Computed values

At the r2SCAN+D3(BJ) level, TaMoS<sub>4</sub> [Cm, No. 8] shows a density of states within about 0.4 eV of the Fermi level of 0.434 states/eV per atom.
At the TPSS level, CrS<sub>2</sub> [I-42d, No. 122] (remark: doubtful: it includes the strain energy of another functional's geometry) shows an energy of formation of -0.3 eV per atom.
According to optB86b-vdW, a sheet of MoS2 (two layers, parallel, S over S) has an electron affinity of 4.3 eV.
According to RPBE+D3, 2H-CuInO<sub>2</sub> has a calculated band gap of 0.3 eV.
At the SevenNet-l3i5 (machine-learned potential) level, NaAgSe [P4/mmm] (2 + 2 superlattice) shows a volume of 24 Å³ per atom.
According to rVV10, a two-dimensional crystal of WSeTe (remark: doubtful) has an ionization potential of 4.7 eV.
According to PET-OMAD-S (machine-learned potential), MoWRe<sub>6</sub> [P-6m2, No. 187] (1:1 superlattice) has an energy of formation of 0.1 eV per atom.
According to MACE-MPA-0+D3(BJ) (machine-learned potential), KLaSn<sub>2</sub>O<sub>6</sub> [P4/mmm, No. 123] has a volume of 14 Å³ per atom.
At the PBEsol level, GaAlAsP [P-4m2, No. 115] (2:2 superlattice) shows a density of 3.909 g/cm³, a mean distance to the nearest neighbour of 2.401 Å, a lattice constant a of 3.936 Å, a lattice constant c of 11.11 Å, a mean distance from P to its 4 nearest neighbours of 2.380 Å and a mean distance from As to its 4 nearest neighbours of 2.438 Å.
According to WC, HfZrV4 [F-43m] (1 + 1 superlattice) (remark: doubtful: it includes the strain energy of another functional's geometry) has an energy of formation of 0.0 eV per atom.
According to PBE+D3(BJ), a two-dimensional crystal of NbS<sub>2</sub> (parallel bilayer, S-on-S stacking) has a work function of 6.1 eV.
At the PBE level, a two-dimensional crystal of MnBi<sub>2</sub>Te<sub>4</sub> shows a net moment of 0.7 μB per atom.